First-principles data

| Formula | Space group | Case | Method | Remark | ΔE_rel at q = +1, initial geometry q = 0 [eV] | Mean number of phonons emitted (Huang–Rhys factor) on relaxing in charge state +1 from the charge 0 geometry | Effective phonon frequency ħΩ for charge state +1 in the +1/0 configuration coordinate diagram [meV] | ΔE_rel at q = 0, initial geometry q = +1 [eV] | Mean number of phonons emitted (Huang–Rhys factor) on relaxing in charge state 0 from the charge +1 geometry | Effective phonon frequency ħΩ for charge state 0 in the +1/0 configuration coordinate diagram [meV] |
|---|---|---|---|---|---|---|---|---|---|---|
| monoclinic HfO₂ | P2₁/c | Os substitutional on Hf (OsHf), net spin 3 μB at charge +1 and 2 μB at charge 0 | DD-r2SCAN | such values missed their lab check | 0.87 | 17 | 44 | 0.88 | 17 | 44 |